Simulation summary

With r²SCAN+rVV10 shifted to the HSE06 gap, we obtain for C13H8AgF3N2O3S2 (P-1, triclinic) an energy at which direct absorption first reaches 1 per micrometre of 3.45 eV, a theoretical optical absorption onset relative to Eg of 0.04 eV, an energy at which direct absorption first reaches 10 per micrometre of 3.70 eV, a linear absorption coefficient (direct transitions, 589 nm) of 0.00 per μm and an ideal solar cell efficiency η (thickness L = 0.5 μm, direct absorption) of 1.0 %.
With r²SCAN shifted to the HSE06 gap, we obtain for Na3LiCe2O6 (C2/m, monoclinic) an energy at which direct absorption first reaches 1 per micrometre of 4.59 eV, a theoretical optical absorption onset relative to Eg of 0.27 eV, an energy at which direct absorption first reaches 10 per micrometre of 4.76 eV, a linear absorption coefficient (direct transitions, 589 nm) of 0.00 per μm and an ideal solar cell efficiency η (thickness L = 0.5 μm, direct absorption) of 0.0 %.